PET-OMAD-S (machine-learned potential) gives a (11-20)-oriented rhombohedral ordered Mg0.25Hg0.75Se0.25Te0.75 surface in R3m, No. 160 (slab thickness = 11.3 Å) a surface energy σ of 0.2 J/m2.